DFT results

At the transition-state theory on optB88-vdW//r²SCAN+rVV10 level, the reaction Cl* + Hf(MeCp)2Me(OMe) → Me* + Hf(MeCp)2Cl(OMe) (Hf(MeCp)2Me(OMe) = methoxo(methyl)bis(methylcyclopentadienyl)hafnium) on Cl-covered m-HfO2(-111) (terminal: 2.3 nm⁻², bridging: 6.9 nm⁻²) (1.31 nm² supercell, gas pressure 10 Pa) (remark: not checked against measurements; includes the strain of a crowded layer) shows a Arrhenius activation energy of desorption of the gaseous product (250 °C) of 0.72 eV and a log10 of the rate constant of desorption of the gaseous product in s⁻¹ (250 °C) of 11.0.